Computed values

Formula  System  Theory  Remark  Principal ²⁷Al hyperfine value (smallest in size) [MHz]  Principal ²⁷Al hyperfine value (middle in size) [MHz]  Principal ²⁷Al hyperfine value (largest in size) [MHz]
aluminum nitride  Ta on the Al site (Ta_{Al}), charge +1, spin 1/2, about Cs symmetry, nucleus: Al with 4 N at 1.86 to 1.90 Å, 3.2 Å from the atom with the most spin, mean of 2 alike  HSE06 hybrid DFT  the isotropic part lacks core polarization  19.8  20.2  25.1
α-alumina  F-Zn pair (F_{O}–Zn_{Al}), charge +1, spin 1/2, about C1 symmetry, nucleus: Al with 6 O at 1.83 to 1.99 Å, 1.91 Å from the atom with the most spin  HSE06 hybrid DFT  the isotropic part lacks core polarization  -19.5  -22.1  -22.6